Relaxed structures from a DFT study of Zn on Ta's site at the 1/2⟨111⟩ screw dislocation in Ta (Im-3m)

They can include metastable forms and reference structures, such as a clean host or a free molecule. Learned potentials proposed many of the starting structures, and made any amorphous part.

The defect in the dipole's cell (Ta404Zn), relaxed in PBEsol with the first 222 atoms held:
405
Lattice="20.1175 -20.9409 1.3583 20.1175 20.9409 -1.3583 0 0 8.5265" pbc="T T T"
Ta 20.804 17.443 -1.094
Ta 11.43 10.471 -0.601
Ta 15.443 8.143 -0.408
Ta 23.48 12.792 -0.355
Ta 19.458 5.823 -0.274
Ta 19.456 10.471 -0.34
Ta 19.46 15.12 -0.248
Ta 6.075 5.815 -0.018
Ta 15.485 -1.178 0.117
Ta 10.098 3.543 0.249
Ta 4.705 -1.177 0.336
Ta 10.095 8.146 0.263
Ta 11.452 -3.509 0.509
Ta 14.115 5.815 0.529
Ta 14.104 10.471 0.475
Ta 26.17 12.791 0.496
Ta 11.443 -8.153 0.598
Ta 18.118 8.146 0.607
Ta 22.138 10.472 0.596
Ta 18.118 12.797 0.62
Ta 8.746 1.156 0.714
Ta 4.737 3.485 0.741
Ta 22.138 15.115 0.682
Ta 18.129 3.491 0.756
Ta 7.401 -5.836 0.891
Ta 14.124 1.143 0.868
Ta 18.154 -1.172 1.024
Ta 8.749 5.826 1.104
Ta 18.168 -5.827 1.238
Ta 3.366 -3.504 1.169
Ta 7.351 -1.213 1.179
Ta 22.187 -12.796 1.279
Ta 18.167 -10.471 1.303
Ta 22.187 -8.145 1.292
Ta 14.141 -3.52 1.258
Ta 26.201 -10.47 1.424
Ta 14.135 -8.151 1.41
Ta 12.771 8.145 1.365
Ta 3.385 1.16 1.489
Ta 12.771 3.489 1.484
Ta 16.779 10.472 1.513
Ta 10.095 -5.832 1.634
Ta 10.096 -1.192 1.639
Ta 16.785 5.818 1.579
Ta 20.797 8.15 1.568
Ta 20.796 12.794 1.581
Ta 24.825 15.109 1.56
Ta 20.804 17.443 1.748
Ta 16.803 1.158 1.829
Ta 7.421 3.49 1.853
Ta 6.049 -3.521 2.023
Ta 20.845 -15.119 2.147
Ta 16.823 -3.507 2.117
Ta 12.84 -1.213 2.105
Ta 20.849 -10.471 2.239
Ta 20.847 -5.822 2.173
Ta 11.442 5.825 2.249
Ta 11.43 10.471 2.241
Ta 24.862 -12.799 2.291
Ta 16.826 -8.151 2.261
Ta 2.035 -1.172 2.281
Ta 12.789 -5.837 2.379
Ta 6.066 1.143 2.444
Ta 15.443 8.143 2.435
Ta 28.875 -10.47 2.5
Ta 19.456 10.471 2.502
Ta 23.48 12.792 2.488
Ta 11.444 1.152 2.59
Ta 15.453 3.483 2.594
Ta 19.458 5.823 2.568
Ta 19.46 15.12 2.594
Ta 8.746 -8.153 2.663
Ta 8.739 -3.509 2.764
Ta 6.075 5.815 2.825
Ta 19.502 -3.498 3.03
Ta 15.485 -1.178 2.959
Ta 23.519 -15.124 3.134
Ta 10.098 3.543 3.091
Ta 10.095 8.146 3.105
Ta 19.509 -12.793 3.16
Ta 23.526 -10.471 3.228
Ta 19.508 -8.149 3.173
Ta 15.482 -5.833 3.197
Ta 4.705 -1.177 3.178
Ta 14.104 10.471 3.317
Ta 26.17 12.791 3.339
Ta 27.534 -12.796 3.361
Ta 11.443 -8.153 3.44
Ta 11.452 -3.509 3.352
Ta 14.115 5.815 3.371
Ta 18.118 8.146 3.449
Ta 22.138 10.472 3.438
Ta 18.118 12.796 3.462
Ta 22.138 15.115 3.524
Ta 8.746 1.156 3.556
Ta 4.737 3.485 3.583
Ta 18.129 3.491 3.598
Ta 7.401 -5.836 3.733
Ta 14.124 1.143 3.71
Ta 22.175 -17.45 3.944
Ta 18.154 -1.172 3.866
Ta 8.749 5.826 3.946
Ta 3.366 -3.504 4.011
Ta 7.351 -1.213 4.021
Ta 22.187 -12.796 4.121
Ta 18.167 -10.471 4.145
Ta 22.187 -8.145 4.134
Ta 18.168 -5.827 4.08
Ta 14.141 -3.52 4.1
Ta 12.771 8.145 4.207
Ta 26.201 -10.47 4.266
Ta 14.135 -8.151 4.252
Ta 3.385 1.16 4.331
Ta 12.771 3.489 4.326
Ta 16.785 5.818 4.422
Ta 20.797 8.15 4.41
Ta 16.779 10.472 4.355
Ta 20.796 12.794 4.423
Ta 24.825 15.109 4.402
Ta 10.095 -5.832 4.476
Ta 10.096 -1.192 4.481
Ta 20.804 17.443 4.59
Ta 16.803 1.158 4.671
Ta 7.421 3.49 4.695
Ta 6.049 -3.521 4.865
Ta 12.84 -1.213 4.947
Ta 20.845 -15.119 4.989
Ta 20.846 -5.822 5.015
Ta 16.823 -3.507 4.959
Ta 24.862 -12.799 5.134
Ta 20.849 -10.471 5.081
Ta 16.826 -8.151 5.103
Ta 2.035 -1.172 5.123
Ta 11.441 5.825 5.091
Ta 11.43 10.471 5.083
Ta 12.789 -5.837 5.221
Ta 28.875 -10.47 5.342
Ta 6.066 1.143 5.286
Ta 15.443 8.143 5.277
Ta 19.456 10.471 5.344
Ta 23.48 12.792 5.33
Ta 11.444 1.152 5.432
Ta 15.453 3.483 5.436
Ta 19.458 5.823 5.41
Ta 19.46 15.12 5.436
Ta 8.746 -8.153 5.505
Ta 8.739 -3.509 5.606
Ta 6.075 5.815 5.667
Ta 15.485 -1.178 5.801
Ta 19.502 -3.498 5.872
Ta 10.098 3.543 5.934
Ta 10.094 8.146 5.947
Ta 23.519 -15.124 5.976
Ta 19.509 -12.793 6.002
Ta 19.508 -8.149 6.015
Ta 15.482 -5.833 6.039
Ta 4.705 -1.177 6.02
Ta 23.526 -10.471 6.07
Ta 27.534 -12.796 6.204
Ta 11.452 -3.509 6.194
Ta 14.115 5.815 6.213
Ta 14.104 10.471 6.159
Ta 26.17 12.791 6.181
Ta 11.443 -8.153 6.282
Ta 18.118 8.146 6.291
Ta 22.138 10.472 6.28
Ta 18.118 12.796 6.304
Ta 8.746 1.156 6.398
Ta 4.736 3.485 6.425
Ta 18.129 3.491 6.441
Ta 22.138 15.115 6.365
Ta 7.401 -5.836 6.575
Ta 14.124 1.143 6.553
Ta 18.154 -1.172 6.708
Ta 22.175 -17.45 6.786
Ta 8.749 5.826 6.788
Ta 18.168 -5.827 6.922
Ta 3.366 -3.504 6.854
Ta 14.141 -3.52 6.942
Ta 7.351 -1.213 6.863
Ta 22.187 -12.796 6.963
Ta 18.167 -10.471 6.987
Ta 22.187 -8.145 6.976
Ta 12.771 8.145 7.049
Ta 26.201 -10.47 7.108
Ta 14.135 -8.151 7.094
Ta 3.385 1.16 7.173
Ta 12.771 3.489 7.168
Ta 16.779 10.472 7.197
Ta 24.825 15.109 7.244
Ta 10.095 -5.832 7.318
Ta 10.096 -1.192 7.323
Ta 16.785 5.818 7.263
Ta 20.797 8.15 7.252
Ta 20.796 12.794 7.264
Ta 16.803 1.158 7.513
Ta 7.421 3.49 7.536
Ta 6.049 -3.521 7.707
Ta 20.845 -15.119 7.831
Ta 16.823 -3.507 7.802
Ta 12.839 -1.213 7.789
Ta 20.849 -10.471 7.924
Ta 16.826 -8.151 7.946
Ta 20.847 -5.822 7.858
Ta 11.442 5.825 7.933
Ta 24.862 -12.799 7.976
Ta 2.035 -1.172 7.965
Ta 12.789 -5.837 8.063
Ta 6.066 1.143 8.128
Ta 28.875 -10.47 8.185
Ta 8.746 -8.153 8.347
Ta 11.444 1.152 8.274
Ta 15.453 3.483 8.277
Ta 8.739 -3.509 8.448
Ta 19.502 -3.498 8.715
Ta 23.519 -15.124 8.819
Ta 19.508 -12.793 8.845
Ta 23.526 -10.471 8.913
Ta 19.508 -8.149 8.858
Ta 15.482 -5.833 8.882
Ta 27.534 -12.796 9.046
Ta 22.175 -17.45 9.629
Ta 27.519 10.472 -0.517
Ta 15.442 12.799 -0.406
Ta 23.478 8.153 -0.348
Ta 23.474 3.509 -0.18
Ta 19.477 1.163 -0.058
Ta 34.26 3.498 -0.148
Ta 19.477 19.776 -0.028
Ta 23.504 -1.158 0.098
Ta 30.194 5.809 0.349
Ta 27.547 -3.449 0.409
Ta 36.908 -1.156 0.353
Ta 27.536 -8.135 0.529
Ta 26.168 8.159 0.517
Ta 32.869 1.219 0.586
Zn 30.045 1.277 0.719
Ta 26.149 3.522 0.711
Ta 22.135 5.829 0.679
Ta 31.55 -5.816 0.764
Ta 18.127 17.454 0.77
Ta 31.504 -1.145 0.884
Ta 22.152 1.17 0.905
Ta 32.883 5.802 1.031
Ta 35.564 -3.479 1.094
Ta 26.2 -1.124 1.086
Ta 18.162 -15.116 1.21
Ta 22.181 -3.488 1.154
Ta 28.863 8.158 1.34
Ta 14.125 -12.799 1.413
Ta 26.2 -5.8 1.363
Ta 12.768 12.796 1.365
Ta 35.589 1.186 1.5
Ta 28.793 3.565 1.542
Ta 24.824 10.474 1.49
Ta 10.094 -10.472 1.644
Ta 30.21 -8.14 1.625
Ta 30.225 -3.49 1.605
Ta 24.815 5.839 1.583
Ta 16.786 15.126 1.588
Ta 20.803 3.497 1.724
Ta 24.833 1.181 1.837
Ta 20.826 -19.778 1.897
Ta 34.229 -5.813 1.883
Ta 20.831 -1.167 1.976
Ta 16.818 -17.438 2.065
Ta 34.206 -1.133 2.14
Ta 31.522 3.462 2.081
Ta 31.555 8.137 2.109
Ta 24.865 -3.474 2.162
Ta 28.914 -1.114 2.215
Ta 16.819 -12.794 2.254
Ta 24.865 -8.138 2.306
Ta 27.517 10.474 2.326
Ta 12.787 -10.476 2.438
Ta 38.269 1.171 2.426
Ta 27.5 5.86 2.437
Ta 15.443 12.798 2.436
Ta 28.869 -5.808 2.469
Ta 23.478 8.155 2.495
Ta 27.489 1.214 2.744
Ta 23.48 3.507 2.661
Ta 34.255 3.533 2.693
Ta 32.904 -3.505 2.796
Ta 19.479 1.162 2.785
Ta 19.479 19.775 2.812
Ta 23.514 -1.154 2.941
Ta 19.5 -17.442 2.982
Ta 15.47 -15.112 3.175
Ta 23.526 -5.814 3.164
Ta 36.915 -1.156 3.19
Ta 30.205 5.808 3.177
Ta 15.477 -10.475 3.267
Ta 27.543 -3.475 3.253
Ta 27.537 -8.139 3.37
Ta 33.001 1.209 3.439
Ta 26.17 8.157 3.366
Ta 30.188 1.209 3.503
Ta 22.137 5.828 3.521
Ta 31.55 -5.822 3.606
Ta 26.167 3.519 3.556
Ta 18.131 17.45 3.612
Ta 31.582 -1.222 3.726
Ta 22.158 1.169 3.743
Ta 35.578 -3.487 3.935
Ta 26.209 -1.137 3.928
Ta 32.904 5.825 3.877
Ta 22.186 -3.488 3.996
Ta 18.163 -15.114 4.052
Ta 26.199 -5.807 4.206
Ta 28.869 8.151 4.182
Ta 12.767 12.794 4.208
Ta 14.129 -12.795 4.253
Ta 35.619 1.182 4.349
Ta 24.825 10.474 4.332
Ta 30.208 -3.518 4.446
Ta 28.846 3.506 4.364
Ta 24.821 5.833 4.428
Ta 16.787 15.124 4.432
Ta 10.095 -10.473 4.486
Ta 30.21 -8.144 4.467
Ta 20.804 3.496 4.566
Ta 20.827 -19.778 4.739
Ta 34.232 -5.822 4.728
Ta 24.828 1.175 4.685
Ta 20.831 -1.167 4.817
Ta 16.826 -17.433 4.906
Ta 31.561 3.467 4.924
Ta 24.866 -3.476 5.004
Ta 34.247 -1.161 4.992
Ta 28.908 -1.13 5.05
Ta 31.558 8.139 4.951
Ta 16.822 -12.791 5.097
Ta 24.863 -8.141 5.148
Ta 27.519 10.473 5.168
Ta 12.789 -10.473 5.281
Ta 28.868 -5.815 5.313
Ta 38.275 1.169 5.267
Ta 27.513 5.842 5.27
Ta 23.479 8.153 5.336
Ta 15.442 12.798 5.279
Ta 23.484 3.506 5.501
Ta 34.276 3.526 5.537
Ta 32.901 -3.515 5.642
Ta 19.477 1.161 5.626
Ta 27.515 1.198 5.595
Ta 19.477 19.775 5.657
Ta 19.502 -17.44 5.824
Ta 23.512 -1.159 5.784
Ta 15.478 -15.107 6.02
Ta 23.525 -5.814 6.006
Ta 36.922 -1.165 6.038
Ta 30.208 5.807 6.034
Ta 15.479 -10.473 6.109
Ta 27.536 -3.478 6.089
Ta 27.535 -8.139 6.213
Ta 26.172 8.154 6.206
Ta 32.98 1.188 6.271
Ta 31.549 -5.826 6.449
Ta 26.16 3.508 6.393
Ta 22.137 5.828 6.363
Ta 30.176 1.19 6.456
Ta 18.125 17.451 6.455
Ta 31.577 -1.253 6.557
Ta 22.154 1.168 6.584
Ta 32.903 5.819 6.712
Ta 22.183 -3.488 6.837
Ta 35.567 -3.486 6.784
Ta 26.206 -1.133 6.785
Ta 18.166 -15.113 6.895
Ta 26.199 -5.805 7.05
Ta 28.865 8.147 7.024
Ta 14.13 -12.794 7.097
Ta 12.767 12.796 7.05
Ta 35.611 1.175 7.194
Ta 28.819 3.522 7.216
Ta 24.826 10.471 7.174
Ta 10.096 -10.475 7.328
Ta 30.209 -8.141 7.31
Ta 30.191 -3.504 7.291
Ta 24.819 5.835 7.268
Ta 16.785 15.126 7.272
Ta 20.802 3.497 7.408
Ta 24.805 1.179 7.518
Ta 20.828 -19.778 7.582
Ta 34.228 -5.819 7.57
Ta 16.824 -17.436 7.749
Ta 20.829 -1.166 7.659
Ta 24.866 -3.473 7.846
Ta 34.203 -1.137 7.843
Ta 31.549 3.45 7.759
Ta 31.556 8.139 7.793
Ta 16.822 -12.793 7.939
Ta 28.893 -1.095 7.892
Ta 24.864 -8.138 7.991
Ta 12.789 -10.473 8.124
Ta 38.266 1.168 8.113
Ta 27.511 5.835 8.117
Ta 28.869 -5.806 8.157
Ta 27.438 1.216 8.418
Ta 32.883 -3.493 8.49
Ta 19.501 -17.443 8.667
Ta 23.526 -5.812 8.849
Ta 15.472 -15.112 8.863
Ta 15.478 -10.475 8.952

The defect in the dipole's cell (Ta404Zn), relaxed in PBEsol with the first 222 atoms held:
405
Lattice="20.1175 -20.9409 1.3583 20.1175 20.9409 -1.3583 0 0 8.5265" pbc="T T T"
Ta 11.43 10.471 -0.601
Ta 15.443 8.143 -0.408
Ta 23.479 8.151 -0.363
Ta 23.48 12.792 -0.355
Ta 19.458 5.823 -0.274
Ta 19.456 10.471 -0.34
Ta 19.476 1.164 -0.065
Ta 6.075 5.815 -0.018
Ta 15.485 -1.178 0.117
Ta 10.098 3.543 0.249
Ta 4.705 -1.177 0.336
Ta 10.095 8.146 0.263
Ta 11.452 -3.509 0.509
Ta 14.115 5.815 0.529
Ta 14.104 10.471 0.475
Ta 26.17 12.791 0.496
Ta 11.443 -8.153 0.598
Ta 18.118 8.146 0.607
Ta 22.138 10.472 0.596
Ta 8.746 1.156 0.714
Ta 4.737 3.485 0.741
Ta 22.137 5.828 0.661
Ta 22.138 15.115 0.682
Ta 18.129 3.491 0.756
Ta 7.401 -5.836 0.891
Ta 14.124 1.143 0.868
Ta 18.154 -1.172 1.024
Ta 22.176 -3.49 1.143
Ta 8.749 5.826 1.104
Ta 18.168 -5.827 1.238
Ta 3.366 -3.504 1.169
Ta 7.351 -1.213 1.179
Ta 22.187 -12.796 1.279
Ta 22.187 -8.145 1.292
Ta 14.141 -3.52 1.258
Ta 26.201 -10.47 1.424
Ta 14.135 -8.151 1.41
Ta 12.771 8.145 1.365
Ta 12.771 3.489 1.484
Ta 16.779 10.472 1.513
Ta 24.824 10.471 1.48
Ta 10.095 -5.832 1.634
Ta 10.096 -1.192 1.639
Ta 16.785 5.818 1.579
Ta 20.797 8.15 1.568
Ta 20.796 12.794 1.581
Ta 24.825 15.109 1.56
Ta 20.803 3.499 1.711
Ta 16.803 1.158 1.829
Ta 7.421 3.49 1.853
Ta 6.049 -3.521 2.023
Ta 20.829 -1.164 1.964
Ta 16.823 -3.507 2.117
Ta 12.84 -1.213 2.105
Ta 20.849 -10.471 2.239
Ta 20.847 -5.822 2.173
Ta 11.442 5.825 2.249
Ta 11.43 10.471 2.241
Ta 24.862 -12.799 2.291
Ta 16.826 -8.151 2.261
Ta 24.862 -8.143 2.306
Ta 12.789 -5.837 2.379
Ta 6.066 1.143 2.444
Ta 15.443 8.143 2.435
Ta 28.875 -10.47 2.5
Ta 23.479 8.151 2.48
Ta 19.456 10.471 2.502
Ta 23.48 12.792 2.488
Ta 11.444 1.152 2.59
Ta 15.453 3.483 2.594
Ta 19.458 5.823 2.568
Ta 8.746 -8.153 2.663
Ta 8.739 -3.509 2.764
Ta 19.476 1.164 2.777
Ta 6.075 5.815 2.825
Ta 19.502 -3.498 3.03
Ta 15.485 -1.178 2.959
Ta 23.519 -15.124 3.134
Ta 10.098 3.543 3.091
Ta 10.095 8.146 3.105
Ta 23.526 -10.471 3.228
Ta 19.508 -8.149 3.173
Ta 15.482 -5.833 3.197
Ta 23.52 -5.817 3.162
Ta 4.705 -1.177 3.178
Ta 14.104 10.471 3.317
Ta 26.17 12.791 3.339
Ta 27.534 -12.796 3.361
Ta 11.443 -8.153 3.44
Ta 11.452 -3.509 3.352
Ta 14.115 5.815 3.371
Ta 18.118 8.146 3.449
Ta 22.138 10.472 3.438
Ta 22.137 5.828 3.503
Ta 22.138 15.115 3.524
Ta 8.746 1.156 3.556
Ta 4.737 3.485 3.583
Ta 18.129 3.491 3.598
Ta 7.401 -5.836 3.733
Ta 14.124 1.143 3.71
Ta 18.154 -1.172 3.866
Ta 8.749 5.826 3.946
Ta 3.366 -3.504 4.011
Ta 22.176 -3.49 3.985
Ta 7.351 -1.213 4.021
Ta 22.187 -12.796 4.121
Ta 22.187 -8.145 4.134
Ta 18.168 -5.827 4.08
Ta 14.141 -3.52 4.1
Ta 12.771 8.145 4.207
Ta 26.201 -10.47 4.266
Ta 14.135 -8.151 4.252
Ta 12.771 3.489 4.326
Ta 24.824 10.471 4.322
Ta 16.785 5.818 4.422
Ta 20.797 8.15 4.41
Ta 16.779 10.472 4.355
Ta 20.796 12.794 4.423
Ta 24.825 15.109 4.402
Ta 10.095 -5.832 4.476
Ta 10.096 -1.192 4.481
Ta 20.803 3.499 4.553
Ta 16.803 1.158 4.671
Ta 7.421 3.49 4.695
Ta 20.829 -1.164 4.806
Ta 6.049 -3.521 4.865
Ta 12.84 -1.213 4.947
Ta 20.846 -5.822 5.015
Ta 16.823 -3.507 4.959
Ta 24.862 -12.799 5.134
Ta 20.849 -10.471 5.081
Ta 16.826 -8.151 5.103
Ta 24.862 -8.143 5.149
Ta 11.441 5.825 5.091
Ta 11.43 10.471 5.083
Ta 12.789 -5.837 5.221
Ta 28.875 -10.47 5.342
Ta 6.066 1.143 5.286
Ta 15.443 8.143 5.277
Ta 23.479 8.151 5.322
Ta 19.456 10.471 5.344
Ta 23.48 12.792 5.33
Ta 11.444 1.152 5.432
Ta 15.453 3.483 5.436
Ta 19.458 5.823 5.41
Ta 8.746 -8.153 5.505
Ta 8.739 -3.509 5.606
Ta 19.476 1.164 5.619
Ta 6.075 5.815 5.667
Ta 15.485 -1.178 5.801
Ta 19.502 -3.498 5.872
Ta 10.098 3.543 5.934
Ta 10.094 8.146 5.947
Ta 23.519 -15.124 5.976
Ta 19.508 -8.149 6.015
Ta 15.482 -5.833 6.039
Ta 23.52 -5.817 6.004
Ta 4.705 -1.177 6.02
Ta 23.526 -10.471 6.07
Ta 27.534 -12.796 6.204
Ta 11.452 -3.509 6.194
Ta 14.115 5.815 6.213
Ta 14.104 10.471 6.159
Ta 26.17 12.791 6.181
Ta 11.443 -8.153 6.282
Ta 22.137 5.828 6.345
Ta 18.118 8.146 6.291
Ta 22.138 10.472 6.28
Ta 8.746 1.156 6.398
Ta 4.736 3.485 6.425
Ta 18.129 3.491 6.441
Ta 22.138 15.115 6.365
Ta 7.401 -5.836 6.575
Ta 14.124 1.143 6.553
Ta 18.154 -1.172 6.708
Ta 22.176 -3.49 6.827
Ta 8.749 5.826 6.788
Ta 18.168 -5.827 6.922
Ta 3.366 -3.504 6.854
Ta 14.141 -3.52 6.942
Ta 7.351 -1.213 6.863
Ta 22.187 -12.796 6.963
Ta 22.187 -8.145 6.976
Ta 12.771 8.145 7.049
Ta 26.201 -10.47 7.108
Ta 14.135 -8.151 7.094
Ta 12.771 3.489 7.168
Ta 16.779 10.472 7.197
Ta 24.824 10.471 7.163
Ta 24.825 15.109 7.244
Ta 10.095 -5.832 7.318
Ta 10.096 -1.192 7.323
Ta 16.785 5.818 7.263
Ta 20.797 8.15 7.252
Ta 20.796 12.794 7.264
Ta 20.803 3.499 7.395
Ta 16.803 1.158 7.513
Ta 7.421 3.49 7.536
Ta 20.829 -1.164 7.649
Ta 6.049 -3.521 7.707
Ta 16.823 -3.507 7.802
Ta 12.839 -1.213 7.789
Ta 20.849 -10.471 7.924
Ta 16.826 -8.151 7.946
Ta 20.847 -5.822 7.858
Ta 11.442 5.825 7.933
Ta 24.862 -12.799 7.976
Ta 24.862 -8.143 7.991
Ta 12.789 -5.837 8.063
Ta 6.066 1.143 8.128
Ta 28.875 -10.47 8.185
Ta 8.746 -8.153 8.347
Ta 11.444 1.152 8.274
Ta 15.453 3.483 8.277
Ta 8.739 -3.509 8.448
Ta 19.502 -3.498 8.715
Ta 23.519 -15.124 8.819
Ta 23.52 -5.817 8.846
Ta 23.526 -10.471 8.913
Ta 19.508 -8.149 8.858
Ta 15.482 -5.833 8.882
Ta 27.534 -12.796 9.046
Ta 20.801 17.443 -1.1
Ta 27.519 10.468 -0.529
Ta 15.442 12.805 -0.398
Ta 19.456 15.124 -0.253
Ta 23.486 3.507 -0.214
Ta 34.302 3.552 -0.125
Ta 19.479 19.774 -0.016
Ta 30.232 5.799 0.292
Ta 27.545 -3.48 0.415
Ta 36.904 -1.135 0.391
Ta 30.262 1.211 0.384
Ta 27.536 -8.142 0.533
Ta 26.175 8.148 0.494
Ta 18.117 12.8 0.618
Zn 33.054 1.268 0.713
Ta 26.176 3.518 0.652
Ta 31.561 -5.813 0.782
Ta 18.114 17.462 0.785
Ta 22.154 1.172 0.876
Ta 26.195 -1.138 1.031
Ta 32.917 5.81 1.026
Ta 35.55 -3.449 1.131
Ta 31.604 -1.115 1.073
Ta 18.17 -15.112 1.218
Ta 18.167 -10.471 1.304
Ta 28.871 8.146 1.307
Ta 14.133 -12.787 1.409
Ta 26.196 -5.811 1.369
Ta 28.863 3.503 1.433
Ta 12.772 12.802 1.372
Ta 3.386 1.159 1.488
Ta 24.826 5.834 1.549
Ta 10.096 -10.476 1.633
Ta 30.214 -8.141 1.632
Ta 30.225 -3.514 1.639
Ta 35.651 1.201 1.564
Ta 16.783 15.132 1.597
Ta 20.799 17.444 1.743
Ta 24.823 1.179 1.789
Ta 20.831 -19.781 1.9
Ta 34.232 -5.8 1.902
Ta 31.571 3.451 2.034
Ta 16.833 -17.431 2.087
Ta 20.847 -15.119 2.147
Ta 24.856 -3.483 2.146
Ta 28.895 -1.142 2.145
Ta 31.56 8.141 2.089
Ta 34.223 -1.094 2.248
Ta 16.823 -12.788 2.261
Ta 2.035 -1.173 2.277
Ta 27.518 10.469 2.313
Ta 12.788 -10.474 2.434
Ta 27.523 5.835 2.374
Ta 15.443 12.803 2.443
Ta 28.873 -5.815 2.482
Ta 38.289 1.172 2.463
Ta 27.446 1.209 2.645
Ta 23.481 3.51 2.627
Ta 19.456 15.123 2.59
Ta 34.276 3.523 2.727
Ta 32.896 -3.467 2.844
Ta 19.471 19.773 2.826
Ta 23.503 -1.159 2.914
Ta 19.505 -17.44 2.992
Ta 30.213 5.821 3.135
Ta 15.477 -15.111 3.18
Ta 19.509 -12.793 3.162
Ta 36.893 -1.139 3.222
Ta 15.478 -10.47 3.264
Ta 27.54 -3.484 3.251
Ta 30.11 1.191 3.253
Ta 26.172 8.151 3.335
Ta 27.536 -8.142 3.374
Ta 32.902 1.215 3.503
Ta 26.162 3.526 3.497
Ta 18.118 12.798 3.46
Ta 31.56 -5.822 3.621
Ta 18.117 17.46 3.628
Ta 22.152 1.172 3.719
Ta 22.176 -17.451 3.944
Ta 31.534 -1.175 3.91
Ta 26.176 -1.146 3.875
Ta 32.902 5.81 3.865
Ta 35.564 -3.479 3.98
Ta 18.165 -15.115 4.06
Ta 18.166 -10.473 4.146
Ta 26.191 -5.817 4.209
Ta 28.867 8.15 4.152
Ta 12.771 12.795 4.214
Ta 14.131 -12.796 4.253
Ta 3.385 1.159 4.329
Ta 28.844 3.524 4.277
Ta 35.571 1.184 4.387
Ta 24.822 5.835 4.392
Ta 16.785 15.131 4.439
Ta 10.093 -10.473 4.474
Ta 30.213 -8.147 4.472
Ta 30.208 -3.542 4.477
Ta 24.818 1.181 4.635
Ta 20.797 17.443 4.584
Ta 20.828 -19.781 4.748
Ta 34.231 -5.811 4.743
Ta 16.82 -17.443 4.932
Ta 31.557 3.474 4.879
Ta 31.561 8.139 4.93
Ta 20.844 -15.12 4.989
Ta 24.85 -3.484 4.99
Ta 28.847 -1.161 4.995
Ta 16.821 -12.792 5.1
Ta 2.034 -1.174 5.121
Ta 34.206 -1.133 5.079
Ta 27.519 5.836 5.219
Ta 27.518 10.47 5.155
Ta 12.786 -10.477 5.277
Ta 28.865 -5.828 5.322
Ta 38.272 1.168 5.297
Ta 15.443 12.802 5.287
Ta 19.457 15.121 5.433
Ta 27.465 1.212 5.49
Ta 23.48 3.51 5.471
Ta 34.247 3.492 5.576
Ta 32.893 -3.503 5.686
Ta 19.47 19.777 5.667
Ta 19.497 -17.444 5.837
Ta 23.5 -1.157 5.757
Ta 15.478 -15.106 6.028
Ta 19.508 -12.793 6.004
Ta 30.211 5.826 5.97
Ta 15.479 -10.47 6.105
Ta 27.527 -3.492 6.097
Ta 36.896 -1.147 6.078
Ta 30.172 1.18 6.073
Ta 27.535 -8.143 6.217
Ta 26.174 8.15 6.179
Ta 26.169 3.522 6.34
Ta 18.117 12.799 6.302
Ta 32.925 1.168 6.447
Ta 31.559 -5.829 6.464
Ta 18.119 17.459 6.47
Ta 22.155 1.173 6.562
Ta 31.507 -1.237 6.731
Ta 26.187 -1.14 6.721
Ta 32.906 5.801 6.721
Ta 22.175 -17.451 6.785
Ta 35.561 -3.476 6.814
Ta 18.164 -15.117 6.9
Ta 18.167 -10.471 6.989
Ta 28.867 8.148 6.995
Ta 14.129 -12.793 7.093
Ta 26.19 -5.813 7.052
Ta 28.876 3.509 7.12
Ta 12.772 12.799 7.057
Ta 3.383 1.158 7.172
Ta 35.608 1.193 7.238
Ta 24.827 5.832 7.235
Ta 10.095 -10.474 7.317
Ta 30.213 -8.147 7.317
Ta 30.193 -3.559 7.321
Ta 16.783 15.136 7.284
Ta 24.834 1.182 7.475
Ta 20.827 -19.78 7.588
Ta 34.232 -5.808 7.589
Ta 31.598 3.467 7.709
Ta 16.814 -17.435 7.769
Ta 20.844 -15.121 7.831
Ta 24.854 -3.481 7.832
Ta 28.885 -1.129 7.848
Ta 31.561 8.134 7.774
Ta 16.821 -12.791 7.939
Ta 34.192 -1.111 7.922
Ta 2.034 -1.175 7.962
Ta 12.787 -10.476 8.119
Ta 38.266 1.171 8.144
Ta 27.53 5.831 8.061
Ta 28.865 -5.823 8.169
Ta 27.497 1.214 8.328
Ta 32.883 -3.477 8.53
Ta 23.508 -1.156 8.597
Ta 19.5 -17.444 8.677
Ta 19.509 -12.792 8.846
Ta 15.488 -15.093 8.862
Ta 15.48 -10.47 8.948
Ta 22.176 -17.45 9.627
